Simulation summary

| crystal | space group | functional | total magnetic moment per atom [μB per atom] |
|---|---|---|---|
| Mo$_2$ZrVSe$_8$ | No. 164 | rVV10 | 0.09 |